Calculated properties

HSE06 ΔSCF on r2SCAN geometries run on zinc oxide (ZnO), Na dopant on a Zn site paired with a S dopant on an O site, charge +1, atom: Na with 5 O at 2.16 to 2.72 Å, 3 Zn at 2.61 to 2.79 Å and 1 S at 2.68 Å, part of the defect (remark: such values missed their lab check, which had only other elements) finished: Na 1s core-level shift with respect to Na_Zn in the -1 charge state = 1.77 eV